Compound  Theory  Remark  Formation energy [eV]
complex of 3-fold coordinated F with an adjacent Al atom in the polar HfO₂ polymorph at a chemical potential offset Δμ(O) = −3.3 eV  Ours   (r²SCAN, Freysoldt)  Fermi level 2 eV below the conduction edge  -0.0380